PBEsol predicts that randomly placed Sn atoms on Si sites in CoSi2 (space group Fm-3m) (2.9 per 100 lattice sites, or 4% of the Si sites) has a density ρ of 5.33 g/cm³ and a (V − V_perfect)/V_perfect at equal number of lattice sites (uncertainty ≥ 0.5 pp) of 2.2 %.

HSE06 gives an O atom (bonded to 1 Al at 1.86 Å and 2 Zr at 2.09 to 2.14 Å; 2.3 Å from the defect's centre; 0.1 Å into the amorphous ZrO2 from the interface) at an O vacancy (charge +2; 1.8 Å into the amorphous ZrO2 from the interface) in a stack of amorphous ZrO2 film on amorphous Al2O3 (remark: one small model of the interface; includes a wider rearrangement of the stack) an IAO-derived net atomic charge q(O) in the ground state of -0.84 e.

LDA gives an antiparallel bilayer of GaSe-type AlSe on GaSe midway between AbbA BaaB and AbbA CbbC stacking (sites lettered from the bottom, anions in capitals, strained to a common lattice) (remark: not checked against measurements) an energy referenced to the AbbA BaaB stacking configuration of 13.78 meV per unit cell, an interlayer spacing d (between the facing atomic planes) of 3.277 Å and a potential step (top vacuum minus bottom vacuum) of 41.7 mV.

HSE06 on r²SCAN geometries gives an O atom (neighbours Zn at 1.90 Å (which has 3 O), Zn at 1.98 Å (4 O), Zn at 2.02 Å (4 O), In at 2.44 Å (6 O); 2.45 Å from the defect) at an O vacancy (charge +2; the missing O was bonded to 4 Zn; nearest metals Zn at 2.0 Å, Zn at 2.1 Å, Zn at 2.3 Å, Zn at 2.5 Å and Zn at 3.3 Å) in amorphous In-Zn oxide (In:Zn = 1:5) (remark: such values missed their lab check; a learned potential made the glass; includes a lasting rearrangement of the glass) an electric quadrupole coupling constant C_Q of the O-17 nucleus of -1.71 MHz and an asymmetry parameter η of the electric field gradient tensor of 0.63.

PBEsol on HSE06 geometries predicts that a substitutional nitrogen atom neighboring a substitutional silicon atom (NGe–SiGe) in diamond-cubic germanium (at the measured lattice, charge 0, spin 1/2, about Cs symmetry, nucleus: Ge with 4 Ge at 2.45 Å, 6.16 Å from the atom with the most spin) has a spin density integrated over the atom's Voronoi cell of 0.019 electrons.

DD-PBE0 on HSE06 geometries predicts that a substitutional aluminum atom neighboring a substitutional oxygen atom (AlC–OC) in C (carbon) (space group Fd-3m) (charge -2, spin 1/2, about C1 symmetry, nucleus: C with 4 C at 1.53 to 1.55 Å, 2.33 Å from the atom with the most spin) has an A_iso(¹³C) of 22.5 MHz, a dipolar part of the ¹³C hyperfine interaction, (A∥ − A_iso)/2 of 1.94 MHz and a spin density integrated over the atom's Voronoi cell of 0.018 electrons.

r2SCAN gives Pt at the Cu Σ11 (113) symmetric tilt GB with [1-10] tilt axis (fcc) (substituting for Cu 2.2 Å from the boundary plane, one solute atom per 0.85 nm²) (remark: this method missed its lab check) a segregation energy ΔE_seg from a bulk Cu substitutional site (negative if bound) of -0.02 eV.

ωB97M-V/SMD//B3LYP-D4 predicts that the first intermediate in the aqueous cleavage of the Si-N bond of Si(NH2)3-NHBH2 (a cluster model of SiBN) by water (helped by H3PO4) (3 further explicit waters, etchant at 1 mol/L, associative path; at this point: adduct) has a Si–N(leaving group) Wiberg bond index of 0.70, an IAO charge on the central Si atom of 1.73 e, an IAO atomic charge on the departing N atom of -0.94 e and a Wiberg bond order of the new Si–O bond of 0.41.

binary-encounter-Bethe (BEB) theory on G0W0 levels//ωB97X-D3(BJ) predicts that gaseous SiCl2(OEt) (name: dichloro(ethoxo)silicon) (remark: this method missed its lab check) has a maximum total electron ionization cross section σ_max of 16.9 Å².

DD-PBE0 on HSE06 geometries predicts that Na on Sr's site next to Sc on Ti's site in tetragonal SrTiO3 (space group I4/mcm) (charge -1, spin 1/2, about C1 symmetry, nucleus: O with 2 Ti at 1.90 to 2.08 Å and 2 Sr at 2.64 to 2.67 Å, 2.6 Å from the atom with the most spin) (remark: this charge is never the stable one; some of the distortion may be the host's own) has a ¹⁷O isotropic hyperfine coupling constant of -14.3 MHz, a ¹⁷O anisotropic HFCC A_aniso (A∥ = A_iso + 2A_aniso) of -20.2 MHz, a ¹⁷O CQ of -2.31 MHz and a spin density integrated over the atom's Voronoi cell of 0.123 electrons.

r²SCAN molecular dynamics gives the S knock-on in MoS2 (molybdenum(IV) sulfide) (2H polytype, bonded to 3 Mo, 150-atom cell at 0 K, at r2SCAN+rVV10's lattice, kicked along [-1 0.04 0.96 0.42], 4° from pointing at a bonded neighbour, on a line that passes 0.2 Å from the Mo atom 2.4 Å ahead, one trajectory after a recoil of 24.8 eV) a PKA kinetic energy at t = 3.71 fs of 22.53 eV, a PKA kinetic energy at t = 5.69 fs of 18.07 eV, a PKA kinetic energy at t = 7.98 fs of 9.11 eV, a PKA kinetic energy at t = 12.42 fs of 0.70 eV, a PKA kinetic energy at t = 18.01 fs of 7.18 eV and a PKA kinetic energy at t = 26.3 fs of 7.63 eV.

r²SCAN+rVV10//rev-vdW-DF2 gives the reaction Ni(CH2CHCH2)2* → Ni(CH2CHCH2)(CH2CCH2)* + H* on Si-terminated NiSi2(111) precovered with 7.8 H per nm² (1.15 nm² cell) (remark: the same calculation in rev-vdW-DF2 missed its lab check on clean surfaces' barriers; the layer rearranges into a higher form than its reference, and a lower one may exist; the barrier may be too low, as DFT didn't follow the whole path) an energy barrier for the surface reaction from the adsorbed initial state of 1.52 eV, a TS energy vs. gas-phase reactant of -0.03 eV and a transition-state energy relative to that on the clean surface, both referenced to the gas phase of 1.64 eV.

r²SCAN+rVV10 on rescaled rev-vdW-DF2 geometries predicts that Zr substituting for one Ni atom at a depth of 4.3 Å in Al-terminated NiAl(100) (remark: the same calculation in rev-vdW-DF2 missed its lab check on pure metals; the clean slab may be magnetic) has an energy to replace one nickel atom with zirconium, using solid zirconium and ferromagnetic solid nickel as reservoirs of 3.11 eV.

PBEsol gives the band of the twist of CH2 bonded to C and Ru (mixed with the rock of CH2 bonded to C and Ru; the higher in wavenumber of 2 such; one mode per cell) at the reacting site after the step Ru(dmbd)(CO)3 → Ru(dmbd)(CO)2* + CO (dmbd = 2,3-dimethylbutadiene) on β-Si3N4(0001) with 6.0 NH2 and 6.0 NH per nm² (1.5 nm² cell) (remark: such values missed their lab check in r2SCAN+rVV10; the product may have lower forms) a harm. freq. of 813 1/cm.

HSE06 predicts that O on As's site near the interface of Al2O3 on As-terminated In0.5Ga0.5As(001) (4.4 Å into the In0.5Ga0.5As from interface 1, the upper As-terminated (001) face of In0.5Ga0.5As against Al2O3, at a site bonded to 2 Ga + 2 In) (remark: one site in one model; a metastable level; includes a wider rearrangement of the stack; this method missed its lab check) has an E(0/-1) − EV, with EV of In0.5Ga0.5As of 0.22 eV, a conduction band minimum of In0.5Ga0.5As minus the (0/-1) charge transition level of 0.30 eV, a (0/-1) charge transition level above the VBM of amorphous Al2O3 of 4.29 eV and a (0/-1) charge transition level below the CBM of amorphous Al2O3 of 1.15 eV.

r²SCAN+rVV10 gives a Cl atom (bonded to Sn; one of 2 alike) of intact adsorbed SnCl4 on hydroxylated (-111) surface of monoclinic HfO2 with 2.3 terminal and 2.3 bridging OH groups per nm² (coverage 0.76 per nm²) (remark: a bond of the surface opens) a bonded Cl–Sn distance of 2.40 Å and a vertical position with respect to the top non-H surface atom prior to adsorption of 1.1 Å.

r²SCAN+rVV10 gives the reaction Si-H + HBr → Si-Br + H2 of one molecule with one Si-H bond in hydrogenated a-SiC containing 42 atom % H (Si40C44H60 supercell) (at one 1.49 Å bond picked for a low transition state, with the attacked Si bonded to 1 H and 3 C, and the leaving H to 1 Si, with the molecule beside it, before it reacts) (remark: the glass is a bond-switching model) a Si···H separation of the attacked centre and the leaving atom of 1.52 Å, a Si···Br separation of the attacked centre and the guest molecule's Br of 3.67 Å, an internuclear distance r from the transferred H to the Br of the attacking molecule of 1.47 Å and a r(H···H) between the transferring and leaving atoms of 1.50 Å.

r²SCAN ΔSCF on r²SCAN+rVV10 geometries predicts that an N atom (in NH2; bonded to 2 H, and to 2 Co of the surface) of the adsorbed product of the step NH3 → NH2* + H* (NH3 dissociates at a bond to H) on bare Co(0001) surface (coverage 1.19 per nm²) (remark: not checked against measurements; the product may have lower forms) has a work-function-corrected N 1s binding energy shift vs. N with 3 bonded H neighbours in NH3 vapour (Φ of the adsorbate-free surface added) of -2.91 eV, a nitrogen 1s chemical shift (initial-state part, relative to nitrogen bonded to 3 H in NH3 vapour, after adding the work function of the surface without adsorbates) of 1.59 eV and a final-state (FS) term of the N 1s CLS (ref. N bound to 3 H in NH3 gas, adsorbate-free surface WF added) of -4.50 eV.

LAK on r²SCAN geometries predicts that an O atom (bonded to 1 Ga and 2 Zn at 1.80 to 1.92 Å) in amorphous 2:1:3 indium-gallium-zinc oxide (defect-free, quenched sample 7) (remark: such values missed their lab check; a learned potential made the glass) has an electric quadrupole coupling constant C_Q of the O-17 nucleus of 4.84 MHz.

harmonic transition-state theory on r²SCAN+rVV10//rev-vdW-DF2 gives the reaction Rh(MeCp)(chd)* + H* → Rh(chd)* + MeCpH* on Rh(100) (MeCpH: 1-methylcyclopentadiene, chd: 1,3-cyclohexadiene) (remark: the same calculation in rev-vdW-DF2 missed its lab check on barriers; the path may rise further; only an estimate, as no saddle converged) a log10 of the reverse rate constant in s⁻¹ at 300 °C, per site at unit coverages of -7.7.

r²SCAN+rVV10 gives Zn-Ti co-doped h-BN-like AlN (8.33% Zn, 8.33% Ti of cation sites), constrained to be planar (clamped to the wurtzite phase's (0001) plane at +1% biaxial strain, one quasi-random Al40Zn4Ti4N48 cell) (remark: not checked against measurements) an a of 3.169 Å and a lattice constant c of 4.407 Å.

PBEsol on HSE06 geometries predicts that germanium-site tin neighboring a silicon vacancy (SnGe–VSi) in zinc blende Si0.5Ge0.5 (space group F-43m) (an ordered alloy, charge 0, spin 1, about C3v symmetry, nucleus: Sn with 3 Si at 2.69 to 2.70 Å, part of the defect, 3.12 Å from the atom with the most spin) (remark: the ground state is unsure; probably depends on the cell's size) has a spin density integrated over the atom's Voronoi cell of 0.022 electrons.

r²SCAN+rVV10 predicts that a slab model of the orthorhombic Pca21 ZrO2 (100) surface (free-standing, 6 cation layers) (polar axis c, 1×2 cell, bare, doped with 1 Ce for Zr per 51 Å² cell, dopants in the middle layers) (remark: not checked against measurements; the doped film is only metastable) has an average bond-vector distortion on doping, cation layer 1 from the surface, two-face average of 0.01 Å, an average bond-vector distortion on doping, cation layer 2 from the surface, two-face average of 0.04 Å and an average bond-vector distortion on doping, cation layer 3 from the surface, two-face average of 0.07 Å.

LAK on r²SCAN geometries gives an O atom (bonded to 1 In and 3 Zn; 4.00 Å from the defect) at interstitial H (charge +1; as a hydroxyl; nearest metals Zn at 2.4 Å, Zn at 2.5 Å, Zn at 2.6 Å, Zn at 2.7 Å and In at 2.7 Å) in non-crystalline In-Zn oxide of metal composition In:Zn = 1:2 (remark: such values missed their lab check; a learned potential made the glass) an electric quadrupole coupling constant C_Q of the O-17 nucleus of -2.75 MHz.